{"formula": "orthorhombic Hf0.5Zr0.5O2(100) on amorphous SiO2", "case": "mean line of the regular Hf atoms inside the orthorhombic Hf0.5Zr0.5O2 in a stack", "xc": "PBEsol ΔSCF on HSE06 geometries", "remark": "one small model of the interface; the alloy is an ordered stand-in", "difference of the Hf 4f binding energy from that of gaseous HfF4 (the solid's counted from the valence band maximum of orthorhombic Hf0.5Zr0.5O2, and the gas's from the vacuum level) [eV]": -10.62}
{"formula": "TiN(001)/amorphous HfO₂/TiN(001)", "case": "Hf atom (bonded to 7 O at 2.07 to 2.38 Å and 1 N at 2.61 Å; 2.7 Å into the amorphous HfO2 from the electrode's outer plane) in a stack", "xc": "PBEsol ΔSCF on r²SCAN geometries", "remark": "atoms' shifts narrowly missed their lab check; one small model of the interface; the stack has a lower, rebuilt form; a final state screened by an electron from the metal, up to 1 eV under the poorly screened one; the oxide's binding energies are probably too high", "Hf 4f core-level shift relative to the free HfF₄ molecule (solid BE from EF, molecular BE from E_vac) [eV]": -8.10}